First-principles data

According to rev-vdW-DF2, an ordered monolayer of the carboxylic acid C12H22O2 (R-COOH → RCOO* + ½ H2, R = undec-10-enyl) on pristine (110) facet of W (packing density 3.54 molecules/nm², 1 per supercell) (remark: a carboxylate has bent over, and binds through its carbon too) has a gauche defect count of the molecular tails of 0 per cell, a mean number of adsorbate–substrate bonds of 6 per molecule, an average O(molecule)–W(surface) bond distance of 2.19 Å and an average C(molecule)–W(surface) bond distance of 2.46 Å.
According to rev-vdW-DF2, an ordered monolayer of the alcohol C10H5F17O (R-OH → RO* + H*, R = 1H,1H,2H,2H-perfluorodecyl, H* on a surface anion) on bare (10-10)-oriented GaN surface (packing density 2.03 molecules/nm², 1 per supercell) has a gauche defect count of the molecular tails of 0 per cell, a mean number of adsorbate–substrate bonds of 1 per molecule and an O(molecule)–Ga(surface) bond length of 1.85 Å.
According to rev-vdW-DF2, an ordered monolayer of the phosphonic acid C6H6F9O3P (R-PO(OH)2 → RPO3H* + H*, R = 1H,1H,2H,2H-perfluorohexyl, H* on a surface anion) on clean wurtzite ZnO(10-10) (packing density 1.99 molecules/nm², 1 per supercell) has a gauche defect count of the molecular tails of 0 per cell, a mean number of adsorbate–substrate bonds of 2 per molecule and an average O(molecule)–Zn(surface) bond distance of 1.96 Å.
According to rev-vdW-DF2, an ordered monolayer of the phosphonic acid C11H23O3P (R-PO(OH)2 → RPO3H* + ½ H2, R = undec-10-enyl) on bare TiN(100) (3.2 molecules per nm², 2 per cell) has a gauche defect count of the molecular tails of 0 per cell, a mean number of adsorbate–substrate bonds of 2 per molecule and an average O(molecule)–Ti(surface) bond distance of 2.08 Å.
At the rev-vdW-DF2 level, an ordered monolayer of the carboxylic acid C19H38O2 (R-COOH → RCOO* + H*, R = octadecyl, H* on a surface anion) on bare (10-10)-oriented AlN surface (packing density 3.24 molecules/nm², 1 per supercell) shows a gauche defect count of the molecular tails of 0 per cell, a mean number of adsorbate–substrate bonds of 2 per molecule and an average O(molecule)–Al(surface) bond distance of 1.89 Å.
According to rev-vdW-DF2, an ordered monolayer of the phosphonic acid C12H24F3O3P (R-PO(OH)2 → RPO3H* + ½ H2, R = 12,12,12-trifluorododecyl) on bare Ni(111) (4.81 molecules per nm², 1 per cell) has a gauche defect count of the molecular tails of 0 per cell, a mean number of adsorbate–substrate bonds of 2 per molecule and an average O(molecule)–Ni(surface) bond distance of 1.98 Å.
At the rev-vdW-DF2 level, an ordered monolayer of the phosphonic acid C8H19O3P (R-PO(OH)2 → RPO3* + H2, R = octyl) on pristine (111) facet of Ag (packing density 4.63 molecules/nm², 1 per supercell) shows a gauche defect count of the molecular tails of 0 per cell, a mean number of adsorbate–substrate bonds of 7 per molecule and an average O(molecule)–Ag(surface) bond distance of 2.40 Å.
According to rev-vdW-DF2, an ordered monolayer of the sulfonic acid C12H26O3S (R-SO3H → RSO3* + ½ H2, R = dodecyl) on pristine (111) facet of Au (packing density 4.58 molecules/nm², 1 per supercell) (remark: without the herringbone reconstruction) has a gauche defect count of the molecular tails of 0 per cell, a mean number of adsorbate–substrate bonds of 2 per molecule and an average O(molecule)–Au(surface) bond distance of 2.30 Å.